Computed values

AuInCl4 [C2/m]
functional: HSE06@PBE
calculated E_gap: 1.98 eV

Ta3Ti2C5 [I4/mmm]
functional: PET-MAD-S 1.6 (machine-learned potential)
bulk elastic modulus: 248 GPa